Simulation summary

SnSe on PtSSe
functional: r²SCAN+rVV10 with HSE06 band edges
electron barrier from the lower sheet into the upper: 0.510 eV